First-principles data

## tetragonal Cr$_{5}$B$_{3}$ (No. 140), (213) surface
the study of adsorption in HSE06 (starting from r²SCAN's structures) results
adsorption energy of O by HSE06: -1.80 eV
adsorption energy of N by HSE06: -2.06 eV
adsorption energy of N less that of O by HSE06: -0.256 eV

## monoclinic Al$_{2}$PdSr$_{2}$ (No. 15), (110) surface
the study of adsorption in HSE06 (starting from r²SCAN's structures) results
adsorption energy of O by HSE06: -2.288 eV

## monoclinic Ta$_{5}$ZrC$_{6}$ (No. 12), (10-1) surface
the study of adsorption in HSE06 (starting from r²SCAN's structures) results
adsorption energy of O by HSE06: 0.029 eV

## β-WB (Cmcm), (111) surface
the study of adsorption in HSE06 (starting from r²SCAN's structures) results
adsorption energy of O by HSE06: -0.567 eV

## C54 titanium disilicide, (111) surface
the study of adsorption in HSE06 (starting from r²SCAN's structures) results
adsorption energy of O by HSE06: -0.713 eV

## tetragonal ordered InAs$_{0.25}$P$_{0.75}$ (No. 121), (110) surface
the study of adsorption in HSE06 (starting from r²SCAN+rVV10's structures) results
adsorption energy of O by HSE06: -0.10 eV
adsorption energy of S by HSE06: -1.04 eV
adsorption energy of O less that of S by HSE06: 0.941 eV

## cubic WNb$_{3}$ (No. 225), (110) surface
the study of adsorption in HSE06 (starting from r²SCAN's structures) results
adsorption energy of O by HSE06: -2.253 eV

## trigonal NbTa$_{2}$ (No. 164), (11-20) surface
the study of adsorption in HSE06 (starting from r²SCAN's structures) results
adsorption energy of O by HSE06: -2.661 eV